formula  space group  functional  density of states at the Fermi level with spin-orbit coupling [per eV per atom]
BaPdAgSb2  P4/nmm  r2SCAN+rVV10  0.42